Calculated properties

Task: estimate the r²SCAN+U+rVV10 shifted to the HSE06 gap result for Cs3AgCo2Cl8 (P-3m1).
Answer: energy at which direct absorption first reaches 1 per micrometre 4.43 eV, calculated offset of the absorption onset above the band gap 0.33 eV, energy at which direct absorption first reaches 10 per micrometre 4.73 eV, optical absorption coefficient for vertical transitions at a wavelength of 589 nm 0.00 per μm and ideal solar cell efficiency for a 0.5 μm thick absorber with direct absorption only 0.0 %